First-principles data

Q: What does DFT-r2SCAN give for orthorhombic MoO4W [No. 65] (uniaxial strain ∥ [001]: -0.75%)?
A: The D(E) averaged from about 0.2 eV below to about 0.2 eV above EF is 0.283 states/eV per atom, the orientationally averaged unscreened plasma frequency is 4.105 eV, the (ρλ)_avg over directions is 16.14 10⁻¹⁶ Ω m², the strain energy per atom is 0.736 meV per atom and the σ (uniaxial, tension positive) is -3.188 GPa.

Q: What does SOGGA give for BaMgAu2 [R-3m]?
A: The D(E) averaged from about 0.2 eV below to about 0.2 eV above EF is 0.482 states/eV per atom and the ⟨vF⟩ is 6.004 10⁵ m/s.

Task: estimate the DFT-PBEsol result for cubic AuLi [No. 198].
Answer: D(E) averaged from about 0.2 eV below to about 0.2 eV above EF 0.237 states/eV per atom

Q: What does HSEsol give for hexagonal AuPrSn [No. 186]?
A: The D(E) averaged from about 0.2 eV below to about 0.2 eV above EF is 0.103 states/eV per atom, the spin polarization ratio near the Fermi energy is 69.73 % and the highest spin moment of any atom is 2.010 μB.

Task: estimate the DFT-PBEsol result for trigonal FeV2 [No. 164] (in the V2Ru lattice).
Answer: D(E) averaged from about 0.2 eV below to about 0.2 eV above EF 0.731 states/eV per atom

Q: What does optB88-vdW give for hexagonal LaN [No. 194] (in the YN lattice)?
A: The D(E) averaged from about 0.2 eV below to about 0.2 eV above EF is 0.243 states/eV per atom and the ⟨vF⟩ is 3.551 10⁵ m/s.

Q: What does DFT-HSE06 give for rhombohedral RuSi2Zr [No. 166]?
A: The D(E) averaged from about 0.2 eV below to about 0.2 eV above EF is 0.318 states/eV per atom, the ⟨vF⟩ is 4.809 10⁵ m/s, the Voigt–Reuss–Hill shear modulus is 77.77 GPa, the polycrystalline Young's modulus (Hill) is 204.3 GPa, the elastic constant C11 is 332.1 GPa and the elastic constant C12 is 186.3 GPa.

Q: What does DFT-r2SCAN give for cubic BLaPt3 [No. 221]?
A: The D(E) averaged from about 0.2 eV below to about 0.2 eV above EF is 0.689 states/eV per atom.

Task: estimate the r²SCAN+SOC result for IrAl7 [Pmmm].
Answer: D(E) averaged from about 0.2 eV below to about 0.2 eV above EF 0.272 states/eV per atom

Measurements on NTi (Fm-3m) find a plasma energy of 7 eV.
Q: What does optPBE-vdW give for δ-NTi?
A: The D(E) averaged from about 0.2 eV below to about 0.2 eV above EF is 0.438 states/eV per atom, the ⟨vF⟩ is 6.779 10⁵ m/s, the orientationally averaged unscreened plasma frequency is 7.504 eV and the (ρλ)_avg over directions is 6.114 10⁻¹⁶ Ω m².

Q: What does r²SCAN+SOC give for tetragonal Pd2PtV [No. 123] (-2.4% (100) biaxial strain)?
A: The D(E) averaged from about 0.2 eV below to about 0.2 eV above EF is 0.802 states/eV per atom, the highest spin moment of any atom is 1.589 μB and the magnitude of the largest atomic orbital magnetic moment is 0.066 μB.

Task: estimate the WC result for tetragonal TaZn [No. 123].
Answer: D(E) averaged from about 0.2 eV below to about 0.2 eV above EF 0.389 states/eV per atom, ⟨vF⟩ 6.884 10⁵ m/s, orientationally averaged unscreened plasma frequency 5.966 eV, bare in-plane plasma frequency ωp,ab 6.807 eV, (ρλ)_avg over directions 10.30 10⁻¹⁶ Ω m² and ρ0λ within the basal plane 8.100 10⁻¹⁶ Ω m²

Task: estimate the DFT-r2SCAN result for Ti2Al3 [C2/m].
Answer: D(E) averaged from about 0.2 eV below to about 0.2 eV above EF 0.748 states/eV per atom, orientationally averaged unscreened plasma frequency 2.941 eV and (ρλ)_avg over directions 15.56 10⁻¹⁶ Ω m²

Q: What does optB86b-vdW give for orthorhombic BaGe6Pt2Sr [No. 38] (uniaxial strain ∥ [001]: -1.5%)?
A: The D(E) averaged from about 0.2 eV below to about 0.2 eV above EF is 0.327 states/eV per atom.

Q: What does DFT-HSE06 give for rhombohedral AlCaNi2 [No. 166] (in the CaNi2Ga lattice)?
A: The D(E) averaged from about 0.2 eV below to about 0.2 eV above EF is 0.475 states/eV per atom and the ⟨vF⟩ is 5.933 10⁵ m/s.

Q: What does DFT (LDA) give for Ag4CuGaAs [P4/mmm]?
A: The D(E) averaged from about 0.2 eV below to about 0.2 eV above EF is 0.337 states/eV per atom.

Q: What does DFT-HSE06 give for orthorhombic Ba [No. 63]?
A: The D(E) averaged from about 0.2 eV below to about 0.2 eV above EF is 1.033 states/eV per atom and the ⟨vF⟩ is 3.318 10⁵ m/s.

Q: What does DFT-PBEsol give for ZrFeRhGa [F-43m] (at 6 GPa)?
A: The D(E) averaged from about 0.2 eV below to about 0.2 eV above EF is 0.147 states/eV per atom.

Q: What does DFT (LDA) give for tetragonal BBiSi2 [No. 122]?
A: The D(E) averaged from about 0.2 eV below to about 0.2 eV above EF is 0.155 states/eV per atom.

Q: What does MS2 give for orthorhombic C3Ge3Pb2 [No. 42]?
A: The D(E) averaged from about 0.2 eV below to about 0.2 eV above EF is 0.034 states/eV per atom.

Q: What does DFT-HSE06 give for cubic CaMg3 [No. 221]?
A: The D(E) averaged from about 0.2 eV below to about 0.2 eV above EF is 0.500 states/eV per atom.

Task: estimate the DFT-r2SCAN result for Ni2In3 [P-3m1] (+1% biaxial strain in the (11-20) plane).
Answer: D(E) averaged from about 0.2 eV below to about 0.2 eV above EF 0.312 states/eV per atom, strain energy per atom 1.993 meV per atom and average in-plane stress (σxx + σyy)/2 (tensile > 0) 1.851 GPa

Task: estimate the DFT-HSE06 result for orthorhombic CuIr2Y2 [No. 71].
Answer: D(E) averaged from about 0.2 eV below to about 0.2 eV above EF 0.415 states/eV per atom

Q: What does r²SCAN+SOC give for tetragonal Ag3PdZr4 [No. 123]?
A: The D(E) averaged from about 0.2 eV below to about 0.2 eV above EF is 0.984 states/eV per atom.

Q: What does AM05 give for orthorhombic FeTi3 [No. 71]?
A: The D(E) averaged from about 0.2 eV below to about 0.2 eV above EF is 1.115 states/eV per atom and the ⟨vF⟩ is 2.277 10⁵ m/s.

Task: estimate the HSE06+D3(BJ) result for trigonal Hf2Se3Te3Ti [No. 156] (uniaxial strain ∥ [11-20]: +3%).
Answer: D(E) averaged from about 0.2 eV below to about 0.2 eV above EF 0.164 states/eV per atom, strain energy per atom 6.190 meV per atom and σ (uniaxial, tension positive) 2.699 GPa

Q: What does DFT-PBEsol give for tetragonal AgGaO2 [No. 122] (uniaxial strain ∥ [110]: +2.4%)?
A: The D(E) averaged from about 0.2 eV below to about 0.2 eV above EF is 0.272 states/eV per atom, the strain energy per atom is 1.721 meV per atom and the σ (uniaxial, tension positive) is 1.701 GPa.

Task: estimate the r²SCAN+SOC result for orthorhombic C5MoW4 [No. 38].
Answer: D(E) averaged from about 0.2 eV below to about 0.2 eV above EF 0.147 states/eV per atom

Q: What does WC give for Ti2CN [Pnnm]?
A: The D(E) averaged from about 0.2 eV below to about 0.2 eV above EF is 0.451 states/eV per atom.

Task: estimate the revTPSS result for orthorhombic PdSb2 [No. 58].
Answer: D(E) averaged from about 0.2 eV below to about 0.2 eV above EF 0.381 states/eV per atom

Task: estimate the DFT-HSE06 result for tetragonal Co3TaZn2 [No. 123] (remark: doubtful: the cell isn't fully relaxed).
Answer: D(E) averaged from about 0.2 eV below to about 0.2 eV above EF 0.331 states/eV per atom, spin polarization ratio near the Fermi energy 9.41 % and highest spin moment of any atom 1.901 μB

Task: estimate the DFT-r2SCAN result for tetragonal BaSr3Zn2 [No. 99] (uniaxial strain ∥ [001]: +1%).
Answer: D(E) averaged from about 0.2 eV below to about 0.2 eV above EF 0.822 states/eV per atom, strain energy per atom 0.411 meV per atom and σ (uniaxial, tension positive) 0.306 GPa